Computed values

[harmonic transition-state theory on RPBE//rev-vdW-DF2] AlH3F(ads) → AlH2F(ads) + H(ads) on RhAl(110) with mixed Al/Rh termination: log10 of the forward rate constant in s⁻¹ (200 °C) = 12.6, log10 of the forward rate constant in s⁻¹ (300 °C) = 12.7, log10 of the forward rate constant in s⁻¹ (400 °C) = 12.8, log10 of the backward rate constant in s⁻¹ (300 °C, per site at unit coverages) = 7.6
[r2SCAN+rVV10] amorphous Al2O3 with 7.2 OH per nm², reaction O-H* + SiMe2(nOct)(NMe2) → O-SiMe2(nOct)* + HNMe2 (SiMe2(nOct)(NMe2) = (dimethylamino)dimethyl(octyl)silane), 2.22 nm² cell (remark: one patch of a glass that a learned potential made; the slab has a lower form): H-N distance at the transition state (a bond that the reaction forms) = 1.03 Å, Si-O distance at the transition state (a bond that the reaction forms) = 1.84 Å, O-H distance at the transition state (a bond that the reaction breaks) = 2.34 Å, Si-N distance at the transition state (a bond that the reaction breaks) = 2.13 Å, lower bound on the transition state's imaginary frequency = 47 cm-1, zero-point correction to the transition-state energy (relative to the separated reactants) = 0.16 eV
[B3LYP-D4/C-PCM] second intermediate in the aqueous cleavage of the Si-O bond of Si(NHSiH3)2(OH)-OSiH3 (a cluster model of silicon oxynitride) by HF with H3O⁺, 3 further explicit waters, etchant at 1 mol/L, its parts already together, associative path; at this point: adduct: Si-O distance (bond to the leaving group) = 1.630 Å, Si-F distance (new bond) = 1.632 Å, angle between the new bond and the bond to the leaving group = 117 degrees
[r2SCAN+rVV10] gaseous N,N'-diisopropyl-N'',N''-dimethylguanidine (Hguan), C atom (bonded to H, N and 2 C; C-N 1.45 Å, C-C 1.52 to 1.53 Å), isolated molecule: bond length C-H = 1.11 Å